Computed values

## thermal ALD of Al3Sc on Al/Sc-terminated Al3Sc(111) from ScI3, then Al(CH3CH(CH2)CH3)3, doses: 10 Pa for 2 s then 100 Pa for 10 s, with 5 s purges
a mean-field microkinetic model on rev-vdW-DF2 (worse than guessing on published processes) results
remark: this model missed its lab check; the cycles deposit an excess of the co-reactant's metal, with solid C favoured; the co-reactant alone keeps depositing its own metal; growth may be false, as a reactant would probably just condense
net number of Sc atoms deposited per unit area per cycle at 300 °C: 0.074 atoms/nm²